crystal  symmetry  case  theory  remark  result
NbMoS4 (niobium molybdenum sulfide)  P-6m2  neutral H interstitial defect (H_i), supercell of 24 atoms  GGA-PBEsol  -  mean density of states in a window of roughly ±0.4 eV centred on EF 0.268 states/eV per atom
MnPTe3  -  Si at the P position (Si_P) in a sheet, 1 of 6 replaced  GGA-PBE  -  mean density of states in a window of roughly ±0.4 eV centred on EF 0.466 states/eV per atom; near-EF spin polarization 36.69 %; total spin magnetic moment of the cell 25.16 Bohr magnetons; maximum site-projected spin moment 3.924 Bohr magnetons
L12 NbZn3  Pm-3m  -  GGA-PBEsol  -  mean density of states in a window of roughly ±0.4 eV centred on EF 0.352 states/eV per atom
Al-Cu compound Al2Cu  P-3m1  Sn at the Al position (Sn_Al), 1 of 18 replaced  r²SCAN  -  mean density of states in a window of roughly ±0.4 eV centred on EF 0.246 states/eV per atom
Li-In compound LiIn  Pm-3m  neutral vacant In site (Vac_In), supercell of 32 atoms  LDA  -  mean density of states in a window of roughly ±0.4 eV centred on EF 0.300 states/eV per atom
W-Mo compound WMo  C2/m  neutral W on the Mo site (W_Mo) (next to 4 Mo and 4 W), supercell of 24 atoms  GGA-PBEsol  -  mean density of states in a window of roughly ±0.4 eV centred on EF 0.557 states/eV per atom
TiVSi4 (titanium vanadium silicide)  F222  -  r²SCAN  -  mean density of states in a window of roughly ±0.4 eV centred on EF 0.328 states/eV per atom
TaZnB4  Pmmm  C substituting for B (site 2 of 2), 6.25% C  GGA-PBE  -  mean density of states in a window of roughly ±0.4 eV centred on EF 0.186 states/eV per atom
Co-Ni-Al compound CoNi2Al3  Cmmm  neutral vacant Ni site (Vac_Ni), supercell of 24 atoms  GGA-PBE  -  mean density of states in a window of roughly ±0.4 eV centred on EF 0.514 states/eV per atom; near-EF spin polarization -0.56 %; maximum site-projected spin moment 0.288 Bohr magnetons
TaWTe4 (tantalum tungsten telluride)  P-6m2  neutral vacant W site (Vac_W), supercell of 24 atoms  rev-vdW-DF2  -  mean density of states in a window of roughly ±0.4 eV centred on EF 0.691 states/eV per atom
Nb5Se4 (niobium selenide)  I4/m  -  GFN1-xTB (tight binding)  -  mean density of states in a window of roughly ±0.4 eV centred on EF 1.501 states/eV per atom
Ti2CSn MAX phase  P6_3/mmc  B at the C position (B_C), ε_biaxial = +1.6%, strain plane (0001) in the ordered-cell basis, B doping level 25%  revPBE  -  mean density of states in a window of roughly ±0.4 eV centred on EF 0.448 states/eV per atom
Pt5CdAs (platinum cadmium arsenide)  P4/mmm  neutral Pt interstitial (Pt_i), supercell of 28 atoms  RPBE  doubtful: the average over energy may be far from the value at the Fermi level itself, and can even change the other way  mean density of states in a window of roughly ±0.4 eV centred on EF 0.471 states/eV per atom
TaNbMo2Al12  Pmmm  W substituting for Mo, 1 in 4  r²SCAN  doubtful: the cells may differ in a second way, such as a distortion that only some of them made, so their differences needn't come from the stated change  mean density of states in a window of roughly ±0.4 eV centred on EF 0.258 states/eV per atom
Mo4AlCrN6 (molybdenum aluminum chromium nitride)  R3  -  GGA-PBE  -  mean density of states in a window of roughly ±0.4 eV centred on EF 0.393 states/eV per atom
TaNb  R-3m  -  GGA-PBEsol  -  mean density of states in a window of roughly ±0.4 eV centred on EF 1.308 states/eV per atom
Ti6CN5  Cmmm  -  r²SCAN  -  mean density of states in a window of roughly ±0.4 eV centred on EF 0.368 states/eV per atom
tetragonal WSi2  -  neutral B interstitial defect (B_i), supercell of 27 atoms  GGA-PBEsol  -  mean density of states in a window of roughly ±0.4 eV centred on EF 0.225 states/eV per atom
Hf2Ta3C5  R-3m  O substituting for C (site 2 of 3), 6.67% O  r²SCAN  -  mean density of states in a window of roughly ±0.4 eV centred on EF 0.233 states/eV per atom
Zr2MoWTe16 (zirconium molybdenum tungsten telluride)  I422  -  GGA-PBEsol  -  mean density of states in a window of roughly ±0.4 eV centred on EF 0.338 states/eV per atom; ΔE_mix vs. P422 ZrWTe8 and P422 ZrMoTe8 -0.177 meV/atom
Mg-Au compound Mg5Au  R32  neutral Au on the Mg site (Au_Mg) (next to 3 Au and 9 Mg), supercell of 24 atoms  r²SCAN  -  mean density of states in a window of roughly ±0.4 eV centred on EF 0.322 states/eV per atom
WN (tungsten nitride)  P6_3/mmc  Mn at the W position (Mn_W) (site 1 of 2), 1 of 16 replaced  GGA-PBEsol  -  mean density of states in a window of roughly ±0.4 eV centred on EF 0.369 states/eV per atom; near-EF spin polarization 10.90 %; total spin magnetic moment of the cell 2.835 Bohr magnetons; maximum site-projected spin moment 2.934 Bohr magnetons
Nb-Cr-Ga compound Nb3Cr3Ga2  R32  -  SCAN  doubtful  mean density of states in a window of roughly ±0.4 eV centred on EF 0.950 states/eV per atom
cubic Laves phase HfW2  -  neutral Hf on the W site (Hf_W), supercell of 24 atoms  r²SCAN  -  mean density of states in a window of roughly ±0.4 eV centred on EF 0.465 states/eV per atom
In5N2P3  Cm  Ru at the In position (Ru_In) (site 4 of 5), 1 of 15 replaced  r²SCAN  -  mean density of states in a window of roughly ±0.4 eV centred on EF 0.107 states/eV per atom
ScCoTe (scandium cobalt telluride)  P-43m  neutral Te on the Sc site (Te_Sc) (10-fold site), supercell of 24 atoms  GGA-PBEsol  doubtful: the average over energy may be far from the value at the Fermi level itself, and can even change the other way  mean density of states in a window of roughly ±0.4 eV centred on EF 0.373 states/eV per atom
TaPtSe4  P-3m1  I substituting for Se (next to 3 Pt), 1 in 16  r²SCAN  -  mean density of states in a window of roughly ±0.4 eV centred on EF 0.421 states/eV per atom
NiCoSi4 (nickel cobalt silicide)  R-3m  Au at the Ni position (Au_Ni), 1 of 4 replaced  GGA-PBE  -  mean density of states in a window of roughly ±0.4 eV centred on EF 0.206 states/eV per atom
AuBe5-type ZrNi5  -  Pd at the Ni position (Pd_Ni) (6-fold site), x_Pd = 20%  GGA-PBE  doubtful  mean density of states in a window of roughly ±0.4 eV centred on EF 1.113 states/eV per atom; near-EF spin polarization -22.41 %
Zr2TiN3 (zirconium titanium nitride)  P-3m1  Hf at the Zr position (Hf_Zr), x_Hf = 25%  WC  -  mean density of states in a window of roughly ±0.4 eV centred on EF 0.354 states/eV per atom
SnC (tin carbide)  Pnnm  -  PBE+D3(BJ)  -  mean density of states in a window of roughly ±0.4 eV centred on EF 0.105 states/eV per atom
InAlAsSb  R3m  Ge at the Al position (Ge_Al), 1 of 7 replaced  GGA-PBEsol  -  mean density of states in a window of roughly ±0.4 eV centred on EF 0.146 states/eV per atom